Calculated properties

Compound & Space group & Case & Method & Remark & Result \\
\hline
(001) Zr$_{8}$Cu surface & I4/mmm & 8.4 Å slab & r²SCAN & - & average nearest-neighbor distance ⟨d$_{NN}$⟩ 2.939 Å; slab thickness between the outermost nuclei 6.497 Å; shortest nearest-neighbor distance 2.821 Å \\
LiRh$_{4}$GaO$_{8}$ & F$\bar{4}$3m & neutral Rh on the Ga site (Rh$_{Ga}$), 56-atom supercell, referenced to the pure elements & r²SCAN & - & formation energy 4.16 eV \\
HfZr$_{2}$Rh$_{3}$ & Immm & - & DFT-LDA & - & density of electronic states g(E) within roughly 0.2 eV on either side of the Fermi level 0.471 states/eV per atom \\
ZnIn$_{2}$VO$_{6}$ & P1 & N dopant on an O site (N$_{O}$) (site 3 of 6), site fraction 1/18 & r2SCAN+D3(BJ)-ATM & - & computed energy separation between the highest filled and lowest empty states 0.864 eV \\
CdHg$_{2}$S$_{3}$ & Cc & Se dopant on a S site (Se$_{S}$) (site 3 of 3), site fraction 1/18 & GGA-PBEsol & - & substitution energy E$_{sub}$ 0.06 eV \\
SnAt$_{2}$ & P6$_{3}$mc & free-standing 2D crystal, 1 monolayer & TASK & - & harmonic average of the effective mass of holes over crystal directions 0.867 m₀ \\
HfZrO & P2$_{1}$/c & vanadium dopant on a Zr site, site fraction 1/8 & r²SCAN & - & length of lattice vector a 5.513 Å; unit-cell edge length b 5.130 Å; lattice parameter c 6.464 Å; mean dopant-site bond length (CN = 3) 2.199 Å; lattice volume change on a per-atom basis -2.131 % \\
CrMnAl$_{2}$ & - & slab cut parallel to the (110) plane, around 10 Å in thickness & HSE & - & density of electronic states g(E) within roughly 0.2 eV on either side of the Fermi level 0.326 states/eV per atom \\
(010) In$_{2}$Al$_{3}$P$_{4}$Sb surface & Cm & 6.1 Å slab & r2SCAN+SOC & doubtful: it includes the strain energy of another functional's geometry & surface energy 0.81 J/m² \\
VMoS$_{2}$TeSe & Pm & - & MACE-MPA-0 (machine-learned potential) & doubtful: it includes the strain energy of another functional's geometry & E$_{form}$ -0.64 eV/atom \\
(010) Li$_{3}$SbNi$_{2}$O$_{6}$ surface & C2/m & 4.5 Å slab & HSE & - & ionization potential (IP) 6.02 eV \\
(100) In$_{2}$GaTe$_{2}$Se surface & I4mm & 4.2 Å slab & DFT-LDA & - & vacuum work function 5.01 eV \\
(100) Sr$_{2}$NiO$_{3}$Cl surface & P4/nmm & 3.8 Å slab & DFT-LDA & - & magnetization M 0.17 μB per atom \\
(10$\bar{1}$0) KRhSe$_{2}$ surface & P$\bar{3}$m1 & 16.5 Å slab & optB88-vdW & doubtful: it includes the strain energy of another functional's geometry & surface energy 0.68 J/m² \\
(110) Zr$_{2}$TaRh surface & P4/mmm & 9.3 Å slab & GGA-PBEsol & - & vacuum work function 4.03 eV \\
D022 NbAl3 & I4/mmm & Zr substituting for Al (site 1 of 2), 1 in 27 & GGA-PBEsol & - & substitution energy E$_{sub}$ 0.88 eV \\
In$_{2}$Ga$_{2}$Al$_{3}$Sb$_{7}$ & Imm2 & Cd dopant on an Al site (Cd$_{Al}$) (site 1 of 2), site fraction 1/6 & r²SCAN & - & computed maximum gap around the Fermi energy 0.550 eV; computed energy separation between the highest filled and lowest empty states 0.000 eV \\
La3Ni7Cu2 & C2/m & Co substituting for Ni (6-fold site), 1 in 21 & HISS & - & density of electronic states g(E) within roughly 0.4 eV on either side of the Fermi level 0.400 states/eV per atom \\
Ag2ZnGeSe4 & I-4 & B substituting for Ge, 1 in 5 & vdW-DF-cx & - & computed maximum gap around the Fermi energy 0.347 eV; computed energy separation between the highest filled and lowest empty states 0.000 eV \\
TiV$_{3}$Pd$_{8}$ & C2/m & - & r²SCAN & - & mean V–neighbor distance (12 nearest neighbors) 2.715 Å; mean Ti–neighbor distance (12 nearest neighbors) 2.745 Å \\
(100) Fr$_{4}$OCl$_{2}$ surface & I4/mmm & 5.8 Å slab & r²SCAN & - & ionization potential (IP) 2.19 eV \\
Mg4CuGa & C2/c & neutral Ga-on-Mg antisite (12-fold site), 24-atom cell, from the pure elements & MACE-MPA-0 (machine-learned potential) & - & formation energy -0.15 eV \\
ordered W$_{0.5}$Mo$_{0.5}$ & R3 & neutral O interstitial (O$_{i}$), 32-atom simulation cell, W-rich chemical potentials & r²SCAN & - & formation energy 0.05 eV \\
Ta$_{2}$NbMo$_{3}$ & P4/mmm & - & r²SCAN & - & length of lattice vector a 3.215 Å; lattice parameter c 9.670 Å; density 12.34 g cm⁻³; average nearest-neighbor distance ⟨d$_{NN}$⟩ 2.785 Å; shortest nearest-neighbor distance 2.785 Å \\
(10$\bar{1}$0) platinum surface & P6$_{3}$/mmc & 9.5 Å slab & GGA-PBEsol & - & density of electronic states g(E) within roughly 0.4 eV on either side of the Fermi level 1.190 states/eV per atom \\
(010) Sr$_{2}$HfTe$_{4}$ surface & Pbam & 6.6 Å slab & TASK & - & ionization potential (IP) 4.47 eV \\
InGaAsSb & Cm & - & PBE0 & doubtful & computed maximum gap around the Fermi energy 0.510 eV; computed energy separation between the highest filled and lowest empty states 0.510 eV \\
YIr2GaSi & P4/nmm & (100) surface, 10.2 Å film & r2SCAN+SOC & - & density of electronic states g(E) within roughly 0.2 eV on either side of the Fermi level 0.605 states/eV per atom \\
chalcopyrite CuBSe2 & I-42d & - & r²SCAN & - & computed maximum gap around the Fermi energy 1.711 eV; computed energy separation between the highest filled and lowest empty states 1.711 eV \\
Ag$_{3}$InTiSe$_{4}$ & P$\bar{4}$3m & neutral Ag on the Ti site (Ag$_{Ti}$), 36-atom supercell, referenced to the pure elements & r²SCAN & - & formation energy 4.56 eV \\
delafossite silver aluminium oxide & R$\bar{3}$m & P dopant on an Al site (P$_{Al}$), site fraction 1/7 & OFR2 & doubtful: it includes the strain energy of another functional's geometry & substitution energy E$_{sub}$ 5.18 eV \\
Ca4Al6O13 & I-43m & Y substituting for Ca, 1 in 8 & GGA-PBEsol & doubtful & total spin moment per cell 0.407 μ_B; largest on-site spin moment 0.004 μ_B \\